scalar-relativistic MP2 predicts that an isolated pair of neutral P and Br atoms (lowest electronic state found, relative to the separate atoms) (remark: not checked against measurements) has an interaction energy (1.6 Å apart) of 4.027 eV, an interaction energy (1.8 Å apart) of -0.788 eV and an interaction energy (2 Å apart) of -2.443 eV.

scalar-relativistic ωB97M-V gives the cobalt–rhenium neutral-atom pair in isolation (lowest-energy state found, with respect to the isolated atoms) (remark: not checked against measurements) an interaction energy (0.3 Å apart) of 11008.7 eV, an interaction energy (0.35 Å apart) of 7266.5 eV, an interaction energy (0.4 Å apart) of 4899.2 eV, an interaction energy (0.45 Å apart) of 3414.0 eV, an interaction energy (0.5 Å apart) of 2446.2 eV and an interaction energy (0.6 Å apart) of 1312.7 eV.

scalar-relativistic PBE0 gives the zirconium–cadmium neutral-atom pair in isolation (lowest-energy state found, with respect to the isolated atoms) (remark: not checked against measurements) an interaction energy (0.7 Å apart) of 953.2 eV, an interaction energy (0.8 Å apart) of 565.9 eV, an interaction energy (0.9 Å apart) of 342.2 eV, an interaction energy (1 Å apart) of 214.2 eV, an interaction energy (1.1 Å apart) of 138.4 eV and an interaction energy (1.2 Å apart) of 91.52 eV.

scalar-relativistic Hartree-Fock gives the rhodium–gold neutral-atom pair in isolation (lowest-energy state found, with respect to the isolated atoms) (remark: not checked against measurements) an interaction energy (0.9 Å apart) of 439.3 eV, an interaction energy (1 Å apart) of 270.9 eV, an interaction energy (1.1 Å apart) of 171.8 eV, an interaction energy (1.2 Å apart) of 111.2 eV, an interaction energy (1.3 Å apart) of 72.95 eV and an interaction energy (1.4 Å apart) of 48.55 eV.